Calculated properties

Task: estimate the r2SCAN+D3(BJ) result for H2TeO4 (space group P212121) (-2.25% biaxial strain in the (001) plane).
Answer: maximum first-shell bond length around hydrogen 1.009 angstrom and out-of-plane strain normal to (001) 2.348 %